Simulation summary

Q: What does r2SCAN give for arsenic at the phosphorus position (As_P) in K3InP2 (potassium indium phosphide) [C2/c, No. 15] (site fraction 1/8)?
A: The cell parameter a is 10.29 Å, the b is 14.54 Å, the lattice parameter c is 6.823 Å, the avg. dopant–NN distance (2 neighbors) is 2.733 Å and the ΔV/V (per-atom volumes) is 0.904 %.

Task: estimate the r2SCAN result for a neutral antimony-on-indium antisite defect (Sb_In) (4-fold site) in In4AgSbSe8 [R3m, No. 160] (28-site supercell, all Δμ = 0 relative to the elemental phases).
Answer: formation enthalpy 1.46 eV

Task: estimate the HSE06 result for a neutral Al vacancy (site 1 of 7) in Co3Ni4Al7 [Pm] (28-atom cell).
Answer: density of states N(E) averaged over approximately EF ± 0.4 eV 0.334 states/eV per atom

Task: estimate the HSE06 result for copper at the gold position (Cu_Au) in BaAgAuS2 (barium silver gold sulfide) [C2/m, No. 12] (site fraction 1/6).
Answer: calculated maximum gap around the Fermi energy 1.767 eV and calculated gap between the highest occupied and lowest unoccupied levels 1.767 eV

Measurements on Ag3Sb (phase not stated) find a formation enthalpy of -23 kJ/mol, or -0.0596 eV/atom (298 K).
Q: What does r2SCAN-L give for Ag3Sb (silver antimonide) [P63/mmc, No. 194]?
A: The enthalpy of formation is 0.05 eV atom⁻¹.

Task: estimate the PBEsol result for a (010) slab of Nb2WTiO8 (niobium tungsten titanium oxide) [Cmmm, No. 65] (slab thickness = 10.3 Å).
Answer: surface formation energy 1.05 J/m^2

Q: What does v2-sregTM give for zirconium at the yttrium position (Zr_Y) (14-fold site) in Y6PtIn2 intermetallic [P-62m, No. 189] (site fraction 1/18)?
A: The density of states N(E) averaged over approximately EF ± 0.4 eV is 1.315 states/eV per atom.

Q: What does r2SCAN give for a (101) slab of TaW4Mo5 intermetallic [P4/mmm, No. 123] (slab thickness = 6.2 Å) (remark: doubtful)?
A: The density of states N(E) averaged over approximately EF ± 0.2 eV is 0.839 states/eV per atom.